DFT results

compound & symmetry & system & functional & result \\
\hline
Ni2Ir2GeSi & P4mm & - & DFT (r2SCAN) & density of states within about 0.2 eV of the Fermi level 0.841 states/eV per atom; Drude plasma energy (mean over directions) 3.467 eV; Drude plasma energy (in the basal plane) 3.296 eV; Drude plasma energy (along c) 3.785 eV; resistivity times mean free path, ρλ (mean over directions) 11.53 10⁻¹⁶ Ω m²; resistivity times mean free path, ρλ (in the basal plane) 12.48 10⁻¹⁶ Ω m² \\
RbLi2ScSb2 & P-3m1 & - & DFT (PBEsol) & formation energy -0.69 eV/atom \\
Mg5CaP4 & P-3m1 & - & SG4 & hole mass (harmonic mean over directions) 0.302 m_e; shear modulus (Hill average) 36.86 GPa; Young's modulus (Hill average) 92.62 GPa; elastic constant C11 118.6 GPa; elastic constant C12 51.11 GPa \\
Li6SbO5I & F-43m & - & DFT-LDA & mean electron effective mass 0.47 m_e \\
half-Heusler SnCoNb & - & - & DFT (r2SCAN) & bulk modulus 170 GPa \\
Cu5Pd & Cmmm & - & PET-OMat-S (machine-learned potential) & formation energy -0.07 eV/atom \\
GaInB2N4 & R3m & - & DFT-LDA & mean electron effective mass 0.36 m_e \\
ZnAg2GeS3Te & Cm & fixed Ag2ZnSnS3Te cell & hybrid DFT (HSE06) & theoretical smallest direct gap 1.008 eV \\